Relaxed structures from a DFT study of these cases:
- a Ge dangling bond (backed by two Si and one Ge) with added OH near the interface of SiO2 on relaxed Si0.5Ge0.5(001)
- a Ge dangling bond (backed by two Si and one Ge) near the interface of SiO2 on relaxed Si0.5Ge0.5(001)

They can include metastable forms and reference structures, such as a clean host or a free molecule. Learned potentials proposed many of the starting structures, and made any amorphous part.

A periodic cell (Ge47H4O73Si89), relaxed in r2SCAN:
213
Lattice="11.1006 0 0 0 11.1006 0 0.0499 0.6202 30.3851" pbc="T T T"
O 10.44 5.544 0.12
O 10.954 0.371 0.32
O 5.371 9.189 0.409
O 3.532 10.967 0.443
Ge 6.642 1.165 0.524
Ge 1.686 7.33 0.481
Si 4.697 4.785 0.701
Si 6.617 6.304 0.734
Si 0.964 1.48 0.796
Si 9.93 10.283 0.807
Si 9.524 4.453 0.902
Si 5.855 8.306 1.708
Si 2.711 0.331 1.82
Ge 5.63 2.936 1.917
Si 2.855 5.746 1.876
Ge 0.108 8.575 1.925
Si 8.234 0.169 2.047
Ge 10.978 3.044 2.104
Si 8.197 5.654 2.318
Ge 4.236 7.189 3.227
Ge 4.128 1.595 3.289
Si 1.459 4.389 3.305
Ge 9.733 7.182 3.346
Si 6.981 9.747 3.299
Si 1.535 9.905 3.298
Ge 9.6 1.579 3.456
Si 6.938 4.174 3.547
Ge 5.535 11.186 4.641
Ge 0.041 0.132 4.694
Si 2.79 2.999 4.706
Ge 0.037 5.725 4.715
Ge 5.513 5.684 4.735
Si 2.861 8.54 4.695
Si 8.374 8.53 4.763
Si 8.329 2.927 4.923
Ge 1.436 1.571 6.091
Si 4.117 4.341 6.139
Ge 1.465 7.134 6.09
Ge 6.996 7.084 6.103
Si 4.164 9.887 6.114
Si 9.732 9.891 6.129
Ge 6.935 1.464 6.152
Si 9.739 4.355 6.152
Ge 0.043 2.977 7.512
Ge 5.55 2.957 7.503
Si 2.769 5.702 7.511
Si 8.349 5.694 7.516
Ge 0.044 8.53 7.509
Ge 5.587 8.528 7.488
Si 2.794 11.247 7.489
Si 8.351 11.214 7.523
Ge 4.138 1.553 8.904
Ge 9.714 1.551 8.886
Si 1.431 4.338 8.907
Si 6.989 4.316 8.889
Ge 4.157 7.112 8.872
Ge 9.704 7.11 8.897
Si 1.45 9.893 8.904
Si 6.988 9.873 8.901
Si 2.795 2.984 10.282
Si 8.363 2.961 10.27
Ge 5.561 5.688 10.262
Ge 11.102 5.673 10.287
Si 2.809 8.514 10.28
Si 8.328 8.518 10.276
Ge 0.035 11.252 10.296
Ge 5.586 11.251 10.287
Si 9.688 9.878 11.637
Ge 1.452 1.593 11.697
Ge 7.011 1.58 11.687
Si 4.15 4.34 11.664
Si 9.698 4.306 11.683
Ge 1.441 7.073 11.658
Ge 6.965 7.105 11.667
Si 4.177 9.879 11.657
Si 8.315 5.67 13.029
Ge 11.077 8.482 12.98
Si 2.849 11.261 13.028
Ge 0.033 3.004 13.114
Ge 5.601 3.045 13.051
Si 2.773 5.645 13.082
Ge 5.544 8.507 13.079
Si 8.373 11.241 13.057
Si 1.394 9.88 14.263
Ge 4.261 1.582 14.421
Ge 9.712 7.009 14.401
Si 7.028 9.845 14.415
Ge 9.714 1.57 14.474
Si 6.935 4.446 14.505
Ge 4.077 7.091 14.464
Si 1.453 4.316 14.571
Si 2.63 8.524 15.723
Si 8.304 3.016 15.789
Si 8.392 8.465 15.767
Ge 0.091 11.212 15.766
Ge 5.703 11.234 15.81
Si 2.825 2.859 15.894
Ge 0.054 5.754 15.959
Ge 5.512 5.84 15.961
Ge 3.732 10.267 16.867
Si 1.991 0.863 16.984
Si 10.199 9.411 16.952
Si 7.121 1.551 17.149
Si 0.843 7.76 17.086
Si 4.218 4.259 17.242
Ge 9.794 4.167 17.313
Si 6.963 7.313 17.261
O 10.932 2.839 17.763
O 8.339 0.909 18.074
O 7.654 6.18 18.204
O 6.395 8.447 18.319
H 3.943 9.869 18.322
Si 5.5 2.646 18.406
O 3.267 5.049 18.377
O 9.806 9.844 18.499
O 1.83 0.743 18.65
H 0.125 2.895 18.679
O 1.07 7.647 18.737
O 4.321 1.589 18.849
Si 8.802 5.47 19.088
Si 8.912 10.999 19.195
O 0.856 5.183 19.534
Si 2.882 1.552 19.578
Si 2.346 4.577 19.624
O 9.832 6.626 19.599
O 2.177 2.994 19.665
O 6.212 3.124 19.786
Si 0.333 6.695 19.817
Si 6.56 9.084 19.8
O 7.602 10.312 19.865
O 9.847 0.677 20.291
O 5.113 9.611 20.34
O 8.109 4.809 20.403
Si 6.671 4.217 20.866
O 5.534 5.367 20.906
O 7.066 7.951 20.865
O 2.95 5.003 21.05
O 3.157 1.023 21.064
O 3.878 7.415 21.089
O 0.675 7.143 21.325
Si 4.171 5.9 21.571
Si 4.314 8.897 21.564
Si 10.4 11.394 21.774
O 3.016 9.721 22.032
O 9.893 9.88 21.99
O 0.901 11.394 22.037
Si 2.5 11.247 22.24
O 6.81 3.466 22.277
Si 6.83 7.937 22.471
O 5.411 8.692 22.764
O 9.738 1.274 22.862
Si 0.526 6.896 22.912
O 6.831 6.426 23.027
O 4.184 5.79 23.185
O 10.992 5.454 23.264
O 7.995 8.67 23.269
Si 9.527 9.103 23.347
O 1.949 7.056 23.645
O 10.605 7.948 23.559
O 3.036 0.634 23.685
Si 6.496 3.044 23.8
O 5.09 2.272 23.922
Si 9.214 1.968 24.219
O 9.702 3.481 24.18
O 7.603 1.97 24.276
Si 3.193 6.323 24.355
Si 10.07 4.991 24.511
Si 7.135 5.911 24.539
O 9.579 10.037 24.627
Si 3.992 1.414 24.739
O 6.537 4.409 24.692
O 8.737 5.881 24.698
O 2.733 5.057 25.229
O 3.93 7.398 25.3
O 3.068 2.472 25.526
O 9.771 1.279 25.574
O 6.505 6.97 25.597
O 4.68 11.529 25.84
O 10.883 5.08 25.897
Si 10.135 10.835 25.874
O 0.64 10.657 26.013
Si 3.141 3.897 26.265
Si 5.172 7.572 26.324
O 5.243 9.13 26.765
O 4.589 4.17 26.926
Si 4.487 10.528 27.115
O 9.454 10.241 27.218
O 2.895 10.291 27.303
Si 1.425 10.914 27.412
O 2.133 3.875 27.5
Si 10.606 5.037 27.481
O 1.361 1.39 27.699
O 4.947 6.683 27.658
O 9.101 5.549 27.81
O 10.794 3.52 28.064
Si 5.146 5.131 28.097
O 6.696 4.701 28.247
O 0.567 6.052 28.178
Si 1.169 2.868 28.289
O 5.007 11.144 28.538
Si 10.14 9.696 28.579
O 0.604 10.162 28.588
O 10.19 8.1 28.744
Si 7.969 5.39 28.952
Si 0.16 7.048 29.393
O 4.4 4.957 29.524
O 7.439 6.79 29.627
H 7.413 2.298 29.671
O 1.58 2.85 29.844
O 9.315 10.325 29.811
O 8.579 4.437 30.132
Si 5.049 11.266 30.179
H 2.766 8.95 30.347

A periodic cell (Ge47H4O73Si89, charge +2), relaxed in HSE06:
213
Lattice="11.1006 0 0 0 11.1006 0 0.0499 0.6202 30.3851" pbc="T T T"
O 10.429 5.563 0.173
O 10.945 0.358 0.352
O 5.383 9.188 0.401
Ge 6.642 1.162 0.519
Ge 1.685 7.327 0.497
O 3.546 10.953 0.466
Si 4.698 4.792 0.718
Si 0.961 1.466 0.792
Si 6.618 6.299 0.754
Si 9.927 10.268 0.823
Si 9.519 4.455 0.929
Si 5.856 8.311 1.702
Si 2.712 0.329 1.822
Ge 5.632 2.933 1.919
Si 2.854 5.749 1.89
Ge 0.113 8.571 1.944
Si 8.228 0.166 2.046
Ge 10.988 3.041 2.107
Si 8.192 5.655 2.344
Ge 4.234 7.201 3.225
Ge 4.123 1.603 3.293
Si 1.461 4.391 3.311
Si 6.979 9.748 3.298
Si 1.538 9.912 3.308
Ge 9.594 1.582 3.45
Ge 9.73 7.189 3.359
Si 6.931 4.17 3.557
Ge 5.53 11.187 4.636
Ge 0.034 0.142 4.689
Si 2.788 3.01 4.71
Ge 0.035 5.726 4.716
Ge 5.508 5.694 4.728
Si 2.867 8.55 4.699
Si 8.37 8.541 4.767
Si 8.331 2.929 4.925
Ge 6.932 1.465 6.145
Ge 1.425 1.585 6.088
Si 4.112 4.356 6.137
Ge 1.466 7.141 6.085
Ge 6.993 7.09 6.099
Si 4.166 9.894 6.122
Si 9.727 9.906 6.126
Si 9.736 4.362 6.154
Si 2.787 0.163 7.475
Ge 0.042 2.993 7.523
Ge 5.55 2.971 7.487
Si 2.767 5.714 7.512
Si 8.346 5.703 7.508
Ge 0.043 8.544 7.496
Ge 5.593 8.533 7.495
Si 8.348 11.222 7.523
Ge 4.127 1.576 8.882
Ge 9.699 1.567 8.888
Si 6.986 4.328 8.875
Si 1.431 4.364 8.915
Ge 4.152 7.12 8.878
Ge 9.701 7.127 8.879
Si 1.448 9.912 8.886
Si 6.997 9.883 8.908
Si 2.802 3.006 10.279
Si 8.344 2.983 10.267
Ge 5.563 5.686 10.262
Ge 11.099 5.713 10.284
Si 2.804 8.546 10.264
Si 8.345 8.528 10.281
Ge 0.034 11.263 10.283
Ge 5.568 11.269 10.256
Si 4.173 9.903 11.64
Si 9.714 9.886 11.644
Ge 1.448 1.615 11.674
Ge 6.964 1.6 11.665
Si 4.155 4.345 11.682
Si 9.689 4.336 11.657
Ge 1.434 7.135 11.653
Ge 6.966 7.115 11.656
Si 2.779 5.706 13.037
Si 8.315 5.683 13.016
Si 2.849 11.285 13.009
Si 8.339 11.251 12.981
Ge 0.028 3.036 13.072
Ge 5.577 3.027 13.113
Ge 5.54 8.535 13.056
Ge 11.112 8.532 13.056
Si 1.448 9.983 14.345
Ge 9.672 1.572 14.36
Ge 9.689 7.036 14.401
Si 7.042 9.859 14.371
Ge 4.162 1.564 14.495
Si 1.454 4.39 14.483
Si 6.942 4.464 14.502
Ge 4.091 7.122 14.452
Si 8.317 2.989 15.735
Ge 11.089 11.261 15.735
Si 2.625 8.526 15.794
Si 8.377 8.495 15.764
Ge 5.788 11.279 15.82
Si 2.772 2.996 15.876
Ge 0.088 5.796 15.913
Ge 5.526 5.85 15.946
Si 10.17 9.435 16.967
Ge 4.163 9.894 16.953
Si 1.195 1.665 17.1
Si 0.806 7.772 17.138
Si 7.18 1.596 17.198
Ge 9.799 4.207 17.203
Si 4.233 4.3 17.247
Si 6.975 7.305 17.241
O 11.129 2.771 17.826
O 8.388 0.957 18.116
O 7.756 6.19 18.133
O 6.32 8.401 18.302
O 1.831 0.814 18.371
Si 5.484 2.638 18.391
O 3.336 5.099 18.407
H 3.924 10.009 18.45
O 9.798 9.864 18.51
O 4.323 1.502 18.652
H 0.333 3.023 18.713
O 1.018 7.609 18.769
Si 8.805 5.41 19.076
Si 8.897 10.997 19.232
Si 2.904 1.497 19.41
O 2.255 2.972 19.535
O 0.916 5.126 19.519
Si 2.424 4.564 19.633
O 9.852 6.491 19.658
Si 6.532 9.046 19.799
O 7.554 10.292 19.797
O 6.021 3.069 19.851
Si 0.349 6.616 19.861
O 9.818 0.667 20.326
O 8.046 4.662 20.276
O 5.079 9.556 20.315
O 7.067 7.931 20.846
O 3.123 0.888 20.857
Si 6.621 4.154 20.878
O 5.554 5.36 20.945
O 3.001 4.921 21.073
O 3.86 7.371 21.1
O 0.702 7.058 21.351
Si 4.182 5.872 21.615
Si 4.295 8.857 21.569
Si 10.412 11.395 21.807
O 3.009 9.703 22.017
O 9.945 9.874 22.01
O 0.919 11.43 21.98
Si 2.512 11.242 22.163
O 6.847 3.427 22.275
Si 6.839 7.93 22.466
O 5.414 8.675 22.737
O 9.764 1.267 22.895
O 6.86 6.43 23.028
Si 0.531 6.856 22.952
O 4.177 5.782 23.215
O 7.998 8.704 23.217
O 11.007 5.417 23.3
Si 9.536 9.09 23.354
O 10.585 7.909 23.537
O 3.08 0.7 23.558
O 1.95 7.048 23.671
Si 6.525 3.026 23.813
O 5.131 2.246 23.911
O 9.75 3.451 24.237
Si 9.242 1.949 24.264
O 7.634 1.968 24.294
Si 3.192 6.32 24.395
Si 7.146 5.904 24.544
Si 10.085 4.968 24.555
O 9.582 9.995 24.645
Si 4.002 1.41 24.703
O 6.54 4.405 24.671
O 8.743 5.85 24.7
O 2.739 5.056 25.259
O 3.942 7.402 25.31
O 3.092 2.479 25.482
O 9.777 1.231 25.603
O 6.511 6.969 25.584
O 4.629 11.49 25.802
O 10.884 5.101 25.936
Si 10.134 10.787 25.901
O 0.636 10.603 26.026
Si 3.15 3.877 26.273
Si 5.187 7.57 26.332
O 5.255 9.128 26.766
O 4.585 4.157 26.953
Si 4.476 10.514 27.107
O 9.448 10.2 27.238
O 2.892 10.255 27.312
Si 1.423 10.875 27.42
O 2.128 3.828 27.49
Si 10.604 5.012 27.518
O 1.359 1.353 27.683
O 4.971 6.671 27.654
O 9.101 5.523 27.844
O 10.789 3.483 28.054
Si 5.148 5.125 28.115
O 0.567 6.004 28.239
Si 1.161 2.827 28.277
O 6.693 4.685 28.278
O 4.991 11.145 28.527
Si 10.142 9.667 28.597
O 0.601 10.14 28.602
O 10.2 8.072 28.752
Si 7.965 5.375 28.98
Si 0.156 7.028 29.424
O 4.402 4.982 29.543
H 7.419 2.312 29.676
O 7.435 6.772 29.655
O 1.568 2.811 29.831
O 9.324 10.294 29.833
O 8.579 4.432 30.165
Si 5.048 11.259 30.168
H 2.769 8.945 30.366

A periodic cell (Ge47H4O73Si89, charge +1, net moment 1 μB), relaxed in HSE06:
213
Lattice="11.1006 0 0 0 11.1006 0 0.0499 0.6202 30.3851" pbc="T T T"
O 10.414 5.57 0.15
O 10.947 0.366 0.344
O 5.376 9.189 0.404
Ge 6.641 1.165 0.521
Ge 1.678 7.327 0.494
O 3.542 10.959 0.459
Si 4.695 4.791 0.719
Si 0.961 1.473 0.796
Si 6.614 6.302 0.752
Si 9.928 10.275 0.819
Si 9.516 4.461 0.922
Si 5.851 8.311 1.706
Si 2.71 0.33 1.821
Ge 5.629 2.935 1.921
Si 2.849 5.749 1.886
Ge 0.108 8.573 1.941
Si 8.228 0.168 2.046
Ge 10.983 3.047 2.106
Si 8.189 5.657 2.339
Ge 4.229 7.199 3.225
Ge 4.119 1.603 3.293
Si 1.457 4.394 3.31
Si 6.976 9.749 3.297
Si 1.533 9.912 3.305
Ge 9.591 1.585 3.45
Ge 9.726 7.19 3.357
Si 6.928 4.173 3.555
Ge 5.528 11.189 4.636
Ge 0.03 0.141 4.688
Si 2.782 3.009 4.709
Ge 0.03 5.728 4.716
Ge 5.503 5.693 4.729
Si 2.859 8.549 4.696
Si 8.364 8.54 4.766
Si 8.325 2.929 4.924
Ge 6.926 1.467 6.147
Ge 1.42 1.584 6.088
Si 4.106 4.354 6.137
Ge 1.459 7.142 6.087
Ge 6.986 7.091 6.099
Si 4.158 9.896 6.115
Si 9.721 9.905 6.126
Si 9.73 4.362 6.151
Si 2.78 0.16 7.473
Ge 0.033 2.991 7.518
Ge 5.542 2.968 7.491
Si 2.761 5.713 7.511
Si 8.34 5.7 7.505
Ge 0.035 8.542 7.5
Ge 5.581 8.536 7.487
Si 8.342 11.222 7.522
Ge 4.119 1.568 8.884
Ge 9.696 1.564 8.887
Si 6.98 4.328 8.876
Si 1.424 4.357 8.91
Ge 4.146 7.124 8.874
Ge 9.692 7.122 8.881
Si 1.442 9.91 8.888
Si 6.982 9.882 8.9
Si 2.791 2.999 10.274
Si 8.337 2.976 10.265
Ge 5.557 5.694 10.255
Ge 11.092 5.703 10.28
Si 2.799 8.544 10.267
Si 8.323 8.523 10.27
Ge 0.029 11.263 10.286
Ge 5.56 11.263 10.263
Ge 1.426 7.125 11.647
Si 9.686 9.883 11.623
Ge 1.449 1.607 11.683
Ge 6.958 1.599 11.668
Si 4.148 4.348 11.659
Si 9.683 4.328 11.658
Ge 6.951 7.119 11.663
Si 4.164 9.899 11.652
Si 2.78 5.696 13.029
Si 8.307 5.679 13.013
Ge 11.087 8.534 13.013
Si 8.322 11.237 12.986
Si 2.847 11.286 13.027
Ge 5.559 3.037 13.089
Ge 11.12 3.026 13.077
Ge 5.527 8.525 13.074
Si 1.426 9.939 14.311
Ge 9.664 1.557 14.364
Ge 9.691 7.034 14.383
Si 7.02 9.864 14.395
Ge 4.209 1.564 14.492
Si 1.459 4.376 14.483
Si 6.931 4.46 14.495
Ge 4.061 7.114 14.464
Si 8.297 2.971 15.733
Ge 11.104 11.238 15.717
Si 2.618 8.543 15.766
Si 8.374 8.483 15.752
Ge 5.729 11.241 15.842
Si 2.788 2.969 15.867
Ge 0.09 5.793 15.901
Ge 5.521 5.855 15.945
Si 10.168 9.425 16.949
Ge 3.897 10.106 16.943
Si 1.226 1.62 17.093
Si 0.814 7.78 17.107
Si 7.151 1.565 17.179
Ge 9.815 4.176 17.181
Si 4.232 4.292 17.238
Si 7 7.283 17.247
O 0.044 2.757 17.787
O 8.37 0.956 18.116
O 7.78 6.106 18.071
O 1.773 0.84 18.449
Si 5.476 2.629 18.384
O 3.339 5.094 18.404
O 6.46 8.35 18.373
H 3.98 9.835 18.437
O 9.799 9.865 18.493
O 4.304 1.519 18.692
H 0.327 2.983 18.688
O 1.016 7.622 18.748
Si 8.829 5.377 19.051
Si 8.912 11.003 19.219
Si 2.883 1.514 19.441
O 0.922 5.146 19.526
O 2.246 2.992 19.576
Si 2.426 4.58 19.634
O 9.848 6.491 19.632
O 6.041 3.073 19.836
Si 0.343 6.635 19.837
Si 6.599 9.04 19.831
O 7.597 10.304 19.847
O 9.857 0.668 20.308
O 8.069 4.66 20.278
O 5.142 9.552 20.342
O 3.107 0.914 20.896
Si 6.64 4.151 20.863
O 5.577 5.361 20.947
O 7.13 7.948 20.911
O 3.01 4.949 21.072
O 3.897 7.381 21.116
O 0.681 7.087 21.335
Si 4.206 5.877 21.612
Si 4.339 8.865 21.579
Si 10.413 11.385 21.795
O 3.048 9.704 22.026
O 9.88 9.884 22.01
O 0.916 11.363 22.012
Si 2.516 11.229 22.178
O 6.85 3.424 22.269
Si 6.859 7.931 22.513
O 5.434 8.679 22.774
O 9.79 1.286 22.876
Si 0.536 6.88 22.933
O 6.854 6.421 23.053
O 4.194 5.773 23.216
O 10.996 5.45 23.297
O 8.009 8.67 23.317
Si 9.539 9.103 23.372
O 10.623 7.951 23.548
O 3.075 0.688 23.582
O 1.963 7.043 23.648
Si 6.536 3.016 23.802
O 5.139 2.237 23.915
Si 9.256 1.962 24.24
O 9.733 3.475 24.205
O 7.647 1.953 24.277
Si 3.197 6.316 24.38
Si 10.081 4.984 24.548
Si 7.146 5.892 24.561
O 9.606 10.036 24.643
Si 4.007 1.406 24.707
O 6.561 4.384 24.679
O 8.744 5.865 24.725
O 2.735 5.054 25.248
O 3.936 7.395 25.312
O 3.101 2.479 25.489
O 9.806 1.269 25.59
O 6.5 6.943 25.612
O 4.639 11.492 25.811
O 10.886 5.085 25.93
Si 10.155 10.826 25.897
O 0.655 10.628 26.031
Si 3.151 3.882 26.268
Si 5.176 7.563 26.339
O 5.254 9.123 26.766
O 4.586 4.168 26.947
Si 4.485 10.514 27.111
O 9.463 10.241 27.235
O 2.9 10.259 27.323
Si 1.436 10.887 27.43
O 2.132 3.838 27.489
Si 10.604 5.014 27.512
O 1.377 1.364 27.698
O 4.948 6.678 27.67
O 9.101 5.524 27.84
O 10.796 3.489 28.062
Si 5.142 5.13 28.117
O 0.563 6.016 28.224
Si 1.171 2.84 28.285
O 6.69 4.697 28.271
O 5.003 11.144 28.529
Si 10.148 9.685 28.59
O 0.609 10.15 28.606
O 10.201 8.089 28.733
Si 7.963 5.381 28.977
Si 0.15 7.039 29.411
O 4.399 4.971 29.544
H 7.415 2.306 29.672
O 7.434 6.779 29.651
O 1.574 2.826 29.839
O 9.326 10.304 29.827
O 8.572 4.435 30.16
Si 5.048 11.261 30.172
H 2.762 8.941 30.354

A periodic cell (Ge47H4O73Si89), relaxed in HSE06:
213
Lattice="11.1006 0 0 0 11.1006 0 0.0499 0.6202 30.3851" pbc="T T T"
O 10.426 5.556 0.148
O 10.945 0.36 0.35
O 5.37 9.183 0.425
Ge 6.643 1.156 0.532
Ge 1.682 7.32 0.502
O 3.538 10.957 0.463
Si 4.699 4.791 0.728
Si 0.957 1.471 0.795
Si 6.617 6.301 0.765
Si 9.927 10.27 0.827
Si 9.518 4.456 0.923
Si 5.851 8.305 1.725
Si 2.707 0.33 1.827
Ge 5.631 2.93 1.926
Si 2.853 5.743 1.899
Ge 0.108 8.566 1.945
Si 8.23 0.16 2.058
Ge 10.982 3.041 2.112
Si 8.194 5.65 2.344
Ge 4.232 7.191 3.241
Ge 4.122 1.596 3.298
Si 1.459 4.384 3.32
Si 6.979 9.742 3.312
Si 1.534 9.906 3.308
Ge 9.73 7.181 3.365
Ge 9.597 1.576 3.462
Si 6.934 4.165 3.56
Ge 5.53 11.182 4.646
Ge 0.037 0.129 4.7
Si 2.787 2.998 4.718
Ge 0.034 5.719 4.726
Ge 5.51 5.681 4.741
Si 2.859 8.543 4.705
Si 8.369 8.529 4.777
Si 8.327 2.922 4.932
Ge 1.432 1.566 6.1
Si 4.113 4.341 6.147
Ge 1.464 7.132 6.098
Ge 6.993 7.079 6.112
Si 4.16 9.887 6.123
Si 9.728 9.891 6.137
Ge 6.931 1.458 6.158
Si 9.734 4.352 6.161
Ge 0.04 2.974 7.518
Ge 5.547 2.956 7.507
Si 2.766 5.7 7.518
Si 8.346 5.689 7.523
Ge 0.04 8.528 7.515
Ge 5.584 8.526 7.492
Si 2.791 11.245 7.496
Si 8.348 11.211 7.53
Ge 9.71 1.55 8.891
Ge 4.134 1.553 8.909
Si 1.429 4.336 8.911
Si 6.987 4.313 8.893
Ge 4.153 7.112 8.877
Ge 9.7 7.109 8.902
Si 1.448 9.89 8.908
Si 6.986 9.87 8.905
Si 2.791 2.984 10.285
Si 8.359 2.961 10.273
Ge 5.559 5.687 10.263
Ge 11.1 5.671 10.288
Si 2.805 8.514 10.283
Si 8.324 8.517 10.279
Ge 5.584 11.249 10.288
Ge 0.033 11.251 10.299
Si 9.684 9.877 11.636
Ge 1.45 1.592 11.7
Ge 7.008 1.579 11.687
Si 4.146 4.341 11.663
Si 9.694 4.306 11.682
Ge 1.439 7.072 11.661
Ge 6.961 7.104 11.671
Si 4.172 9.878 11.658
Ge 5.597 3.045 13.047
Si 8.314 5.668 13.028
Ge 11.073 8.483 12.98
Si 2.848 11.259 13.028
Ge 0.029 3.006 13.113
Si 2.772 5.644 13.08
Ge 5.538 8.507 13.081
Si 8.371 11.239 13.053
Si 1.393 9.879 14.262
Ge 4.257 1.581 14.418
Ge 9.707 7.011 14.4
Si 7.028 9.847 14.409
Ge 9.709 1.57 14.47
Si 6.934 4.444 14.501
Ge 4.069 7.093 14.468
Si 1.451 4.321 14.566
Si 2.619 8.527 15.726
Si 8.302 3.015 15.786
Si 8.388 8.469 15.761
Ge 0.093 11.217 15.757
Ge 5.705 11.237 15.802
Si 2.822 2.862 15.882
Ge 0.05 5.757 15.952
Ge 5.515 5.837 15.954
Si 10.194 9.419 16.943
Ge 3.73 10.272 16.858
Si 1.994 0.87 16.972
Si 0.829 7.764 17.087
Si 7.116 1.556 17.151
Si 4.215 4.255 17.229
Ge 9.797 4.164 17.302
Si 6.966 7.31 17.255
O 10.924 2.837 17.754
O 8.318 0.92 18.093
O 7.675 6.183 18.185
O 6.393 8.435 18.316
H 3.942 9.874 18.313
Si 5.488 2.645 18.396
O 3.27 5.046 18.363
O 9.798 9.864 18.483
O 1.829 0.755 18.636
H 0.126 2.895 18.663
O 1.046 7.645 18.737
O 4.315 1.583 18.828
Si 8.802 5.458 19.08
Si 8.902 11.002 19.197
O 0.865 5.18 19.519
Si 2.883 1.555 19.566
Si 2.354 4.581 19.612
O 9.83 6.599 19.614
O 2.191 3.001 19.66
O 6.175 3.131 19.781
Si 0.329 6.681 19.818
Si 6.553 9.076 19.794
O 7.6 10.297 19.858
O 9.832 0.667 20.304
O 5.107 9.607 20.322
O 8.092 4.788 20.378
Si 6.658 4.209 20.86
O 5.534 5.365 20.929
O 7.051 7.952 20.865
O 2.955 5.015 21.032
O 3.159 1.029 21.051
O 3.885 7.422 21.102
O 0.671 7.116 21.33
Si 4.167 5.906 21.576
Si 4.314 8.909 21.559
Si 10.406 11.398 21.781
O 3.019 9.736 22.023
O 9.923 9.883 22.012
O 0.907 11.416 22.027
Si 2.503 11.261 22.232
O 6.812 3.451 22.264
Si 6.821 7.957 22.469
O 5.411 8.724 22.757
O 9.745 1.271 22.874
Si 0.514 6.879 22.916
O 6.814 6.453 23.037
O 4.156 5.791 23.186
O 7.991 8.693 23.249
O 10.984 5.439 23.274
Si 9.526 9.096 23.351
O 10.58 7.921 23.549
O 3.037 0.644 23.678
O 1.926 7.049 23.663
Si 6.498 3.038 23.788
O 5.111 2.237 23.912
Si 9.228 1.96 24.234
O 9.756 3.456 24.225
O 7.62 1.994 24.278
Si 3.178 6.322 24.363
Si 10.068 4.982 24.526
Si 7.116 5.907 24.533
Si 4 1.407 24.736
O 6.504 4.41 24.666
O 8.714 5.842 24.685
O 9.574 9.997 24.651
O 2.737 5.059 25.246
O 3.926 7.395 25.302
O 3.099 2.483 25.518
O 9.755 1.244 25.584
O 6.495 6.96 25.603
O 4.667 11.52 25.845
O 10.862 5.122 25.915
Si 10.123 10.807 25.889
O 0.627 10.63 26.023
Si 3.147 3.896 26.275
Si 5.165 7.568 26.326
O 5.234 9.126 26.764
O 4.579 4.175 26.96
Si 4.479 10.521 27.12
O 9.446 10.225 27.238
O 2.887 10.289 27.309
Si 1.415 10.902 27.414
O 2.122 3.855 27.494
Si 10.593 5.037 27.496
O 1.344 1.379 27.681
O 4.945 6.686 27.663
O 9.092 5.545 27.84
O 10.783 3.511 28.044
Si 5.139 5.143 28.121
O 0.558 6.032 28.211
Si 1.152 2.854 28.275
O 6.686 4.707 28.277
O 4.997 11.127 28.548
Si 10.142 9.687 28.594
O 0.601 10.16 28.597
O 10.2 8.093 28.753
Si 7.961 5.391 28.981
Si 0.155 7.039 29.415
O 4.398 4.988 29.549
H 7.415 2.293 29.679
O 7.432 6.785 29.66
O 1.553 2.826 29.83
O 9.321 10.31 29.829
O 8.573 4.437 30.156
Si 5.046 11.253 30.188
H 2.764 8.934 30.359
